the reaction TiCpCl3(g) + 7 SiH3Cl(g) → TiSi2(s) + CpH(g) + 5 SiCl2(g) + 10 H2(g)
functional: ωB97M(2) with measured sublimation enthalpies and rev-vdW-DF2's formation energy of the solid
remark: the same calculation in ωB97M-V missed its lab check
reaction enthalpy at 298 K: 7.47 eV

interstitial hydrogen in amorphous indium tungsten oxide (In:W = 14:1)
functional: HISS
remark: a learned potential made the glass; not checked against measurements; leaves out levels buried in the valence band; some of its traps are shallow in r2SCAN, and may ionise in a larger cell
site standard deviation of the occupied KS defect level for hydroxyl plus two trapped electrons at charge -1: 0.47 eV